Computed values

We ran r²SCAN with HSE06 band edges on a tungsten atom occupying a tantalum lattice site in M'-type TaYO₄ (under the most favorable growth conditions for the defect) and found that its formation energy with the Fermi level at midgap is -0.71 eV.

We ran r²SCAN+rVV10 with HSE06 band edges on the potassium self-interstitial in KF·2H₂O (space group Pmc2₁, orthorhombic) (under the most favorable growth conditions for the defect) (remark: further charges may be stable) and found that its formation energy with the Fermi level at midgap is 0.62 eV.

We ran r²SCAN with HSE06 band edges on W on V's site in V2WO8 (space group Cm) (site 2a at 0.38 0 0.21, in the growth that favours it most) (remark: further charges may be stable) and found that its formation energy with the Fermi level at midgap is -1.18 eV.

We ran r²SCAN with HSE06 band edges on an aluminum atom occupying a germanium lattice site in Ca₂GeO₄ (space group Pnma, orthorhombic) (under the most favorable growth conditions for the defect) and found that its formation energy with the Fermi level at midgap is 0.47 eV.

We ran r²SCAN with HSE06 band edges on Cl on O's site in rutile TiO2 (space group P42/mnm) (in the growth that favours it most) (remark: further charges may be stable) and found that its formation energy with the Fermi level at midgap is 0.53 eV.

We ran r²SCAN with HSE06 band edges on Cl on O's site in ZnWO4 (space group P2/c) (site 4g at 0.24 0.12 0.6, in the growth that favours it most) and found that its formation energy with the Fermi level at midgap is 0.84 eV.

When a lead atom occupying a bismuth lattice site in bismuth titanium oxide (Bi₁₂TiO₂₀) (space group I23, cubic) (under the most favorable growth conditions for the defect) is calculated with r²SCAN with HSE06 band edges, the formation energy with the Fermi level at midgap is 0.24 eV.

We ran r²SCAN with HSE06 band edges on an antimony atom occupying a tantalum lattice site in B-Ta₂O₅ (under the most favorable growth conditions for the defect) and found that its formation energy with the Fermi level at midgap is -0.02 eV.

When interstitial Ti in CaTi2O5 (space group Pbam) (in the growth that favours it most) is calculated with r²SCAN with HSE06 band edges (remark: further charges may be stable), the formation energy with the Fermi level at midgap is -3.01 eV.

We ran r²SCAN with HSE06 band edges on O on N's site in SrMg3SiN4 (space group I41/a) (site 16f at 0.09 0.09 0.95, in the growth that favours it most) and found that its formation energy with the Fermi level at midgap is 0.37 eV.

When Eu on Tm's site in TmOI (space group P4/nmm) (in the growth that favours it most) is calculated with r²SCAN+rVV10 with HSE06 band edges, the formation energy with the Fermi level at midgap is 0.61 eV.

We ran r²SCAN with HSE06 band edges on Mo on Nb's site in Nb2O2(SO4)3 (space group Pna21) (site 4a at 0.06 0.12 0, in the growth that favours it most) (remark: Its formation energy is below zero at every Fermi level, so either the crystal takes up this defect in bulk, or a competing phase that would limit it isn't listed) and found that its formation energy with the Fermi level at midgap is -0.25 eV.

When Zn on Na's site in NaAgZnF4 (space group Imma) (in the growth that favours it most) is calculated with r²SCAN with HSE06 band edges (remark: further charges may be stable), the formation energy with the Fermi level at midgap is 0.77 eV.

When a samarium atom occupying a magnesium lattice site in olivine Mg₂GeO₄ (Wyckoff 4c, x = 0.22, y = 0.25, z = 0.49, in the chemical potential limit that most favors the defect) is calculated with r²SCAN with HSE06 band edges, the formation energy with the Fermi level at midgap is 0.40 eV.

We ran r²SCAN with HSE06 band edges on a chlorine atom occupying an oxygen lattice site in Lu₆Ge₄O₁₇ (space group P2/c, monoclinic) (4g (0.49, 0.42, 0.61), in the defect's most favourable growth limit) and found that its formation energy with the Fermi level at midgap is 0.74 eV.

When Sb on Ge's site in Er2Ge2O7 (space group P41212) (in the growth that favours it most) is calculated with r²SCAN with HSE06 band edges (remark: further charges may be stable), the formation energy with the Fermi level at midgap is 0.87 eV.

When a germanium antisite on the magnesium site in ilmenite-type MgGeO₃ (under the most favorable growth conditions for the defect) is calculated with r²SCAN with HSE06 band edges (remark: further charges may be stable), the formation energy with the Fermi level at midgap is 0.18 eV.

When a chlorine atom occupying an oxygen lattice site in indium molybdenum oxide (In₆MoO₁₂) (space group R-3, rhombohedral) (18f site at (0.02, 0.18, 0.88), most favorable growth conditions for the defect) is calculated with r²SCAN with HSE06 band edges (remark: further charges may be stable), the formation energy with the Fermi level at midgap is 0.24 eV.

We ran r²SCAN+rVV10 with HSE06 band edges on a manganese atom occupying a germanium lattice site in Sc₂GeTe₄ (space group C2/m, monoclinic) (under the most favorable growth conditions for the defect) (remark: Its formation energy is below zero at every Fermi level, so either the crystal takes up this defect in bulk, or a competing phase that would limit it isn't listed) and found that its formation energy with the Fermi level at midgap is -0.16 eV.

When Nb on Ti's site in Sm2Ti2O5S2 (space group I4/mmm) (in the growth that favours it most) is calculated with r²SCAN with HSE06 band edges (remark: further charges may be stable), the formation energy with the Fermi level at midgap is -0.40 eV.

When a manganese atom occupying an aluminum lattice site in silver aluminum telluride (AgAlTe₂) (space group I-42d, tetragonal) (under the most favorable growth conditions for the defect) is calculated with r²SCAN+rVV10 with HSE06 band edges (remark: further charges may be stable), the formation energy with the Fermi level at midgap is -0.03 eV.

We ran r²SCAN with HSE06 band edges on a lanthanum atom occupying a barium lattice site in Ba₂MgB₂O₆ (space group R-3m, rhombohedral) (under the most favorable growth conditions for the defect) and found that its formation energy with the Fermi level at midgap is 0.09 eV.

We ran r²SCAN with HSE06 band edges on a silicon atom occupying a vanadium lattice site in yttrium vanadium oxide (YVO₄) (space group Cmcm, orthorhombic) (under the most favorable growth conditions for the defect) (remark: further charges may be stable) and found that its formation energy with the Fermi level at midgap is 1.21 eV.

We ran r²SCAN with HSE06 band edges on an aluminum atom occupying a magnesium lattice site in MgSrSbF (space group P4/nmm, tetragonal) (under the most favorable growth conditions for the defect) and found that its formation energy with the Fermi level at midgap is -0.05 eV.